Simulation summary

Within rev-vdW-DF2, OBO(ads) → BO(ads) + O(ads) on the Ru(0001) surface is found to have a O-B distance in the transition state (breaking bond) of 1.82 Å, a magnitude of the transition state's imaginary frequency (rigid slab) of 436 cm-1, a net Bader charge on the adsorbate in the transition state of -0.95 e and a zero-point correction to the forward barrier of -0.05 eV.